We ran r2SCAN + SOC on orthorhombic RbK₅O₂Cl₂ (space group Amm2) and found that its valence spin splitting is 0.00 meV and its conduction spin splitting is 0.00 meV.
We ran r2SCAN + SOC on trigonal GaSiS₃ (space group P3̄1m) and found that its valence spin splitting is 0.00 meV, its valence spin splitting coefficient α is 0.00 eV Å, its conduction spin splitting is 0.00 meV and its conduction spin splitting coefficient α is 0.00 eV Å.
When monoclinic KAlP₄O₁₂ (space group C2/m) is calculated with r2SCAN + SOC, the valence spin splitting is 0.00 meV, the valence spin splitting coefficient α is 0.00 eV Å, the conduction spin splitting is 0.00 meV and the conduction spin splitting coefficient α is 0.00 eV Å.
When K2CeUN4 (space group P2/m) is calculated with r2SCAN + SOC, the valence spin splitting is 0.00 meV, the valence spin splitting coefficient α is 0.00 eV Å, the conduction spin splitting is 0.00 meV and the conduction spin splitting coefficient α is 0.00 eV Å.
We ran r2SCAN + SOC on monoclinic Pt₂SnSe₆ (space group C2/m) and found that its valence spin splitting is 0.00 meV, its valence spin splitting coefficient α is 0.00 eV Å, its conduction spin splitting is 0.00 meV and its conduction spin splitting coefficient α is 0.00 eV Å.
We ran r2SCAN + SOC on Cd4SiSe6 (space group Cc) and found that its valence spin splitting is 6 meV, its valence spin splitting coefficient α is 0.13 eV Å and its conduction spin splitting is 0.00 meV.
When monoclinic LiTlAgBr₃ (space group P2₁/m) is calculated with r2SCAN + SOC, the valence spin splitting is 0.00 meV, the valence spin splitting coefficient α is 0.00 eV Å, the conduction spin splitting is 0.00 meV and the conduction spin splitting coefficient α is 0.00 eV Å.
We ran r2SCAN + SOC on tetragonal BiOSe (space group I4/mmm) and found that its valence spin splitting is 0.00 meV, its valence spin splitting coefficient α is 0.00 eV Å, its conduction spin splitting is 0.00 meV and its conduction spin splitting coefficient α is 0.00 eV Å.